First-principles data

At the r2SCAN+U level, Mn4O3(SO4) (space group P1) shows a largest site-resolved magnetic moment of 4.01 μB and a μ_0M_s of 0.00 T. According to r2SCAN+U, Ni₃Cr₄NbO₁₂ (space group P1, No. 1) has a shear modulus of 97 GPa and an E of 251 GPa. At the r2SCAN+rVV10 level, (AsF3)(BF3) (space group P21) shows a volume per atom of 15.5 Å^3/atom. According to r2SCAN linear response, LiCuMn₃Te₄ (space group Pna2₁, No. 33) (transition: Néel) has a linear-response MFA antiferromagnetic transition temperature T_N of 317 K, a Weiss temperature from linear-response exchange parameters of -394 K, a magnon band width W_mag (linear-response method) of 42 meV and a spin-wave speed c from linear-response exchange parameters of 12.4 km/s. According to r²SCAN, LiCuMn₃Se₄ (space group P4̄3m, No. 215) has a shear modulus of 14 GPa and an E of 38 GPa. According to r²SCAN, MnCo₂As (space group P4/nmm, No. 129) has a magnetization M of 0.58 μ_B/atom. At the r2SCAN+rVV10 level, Zr₃O₇ (space group Pmmn, No. 59) shows a volumetric mass density of 5.44 g/cm^3, an energy above the convex hull of competing phases of 47 meV/atom and a cohesive energy of the solid of 7.17 eV/atom. According to r²SCAN, Nb₅N₄ (space group P321, No. 150) has a heat of formation of -1.20 eV/atom. According to r²SCAN, ordered Cs₀.₂₅Li₀.₇₅Ge (space group P4̄3m, No. 215) has a volumetric mass density of 2.80 g/cm^3, an energy above the convex hull of competing phases of 76 meV/atom and a cohesive energy of the solid of 2.86 eV/atom. At the PBEsol+DMFT at 600 K level, LaNb8O14 (space group Pbam) shows a magnetic-ion character at the poorer band edge in DMFT, set to 0 if gapless or if a wide band determines the gap of 0.00 %. According to r2SCAN+rVV10, the zinc-blende BAs (3 1 1) surface (remark: may be polar) has a surface energy of 2.14 J/m^2. At the r2SCAN+U level, Ni5O8 (space group R-3m) shows an E(lowest collinear) − E(spin spiral) of 0.0 meV per magnetic atom, a share of the cost of twisting the spins removed by exchange frustration of 20 %, a deviation from collinearity of the nearest mutually rotated spins in the spin spiral of 0.00 ° and a magnitude of the spin-spiral wave vector q of 0 ° per nm. At the DD-r2SCANH with spin-orbit coupling level, BaMgZrTe₄ (space group I4̄, No. 82) shows an energy by which the lowest direct gap exceeds the band gap with the DD-r2SCANH functional of 0.03 eV. According to PBEsol, the (100) surface of NiPd2CuAu4 (space group P4/mmm) has a surface energy of 1.58 J/m^2. According to r2SCAN+U, NiFeInO₄ (space group Pc, No. 7) has a heat of formation of -1.57 eV/atom. As measured, CaO (Fm-3m) has a formation enthalpy of -635.5 kJ/mol (NaCl type). According to r²SCAN, rock-salt CaO (space group Fm3̄m, No. 225) has a heat of formation of -3.22 eV/atom.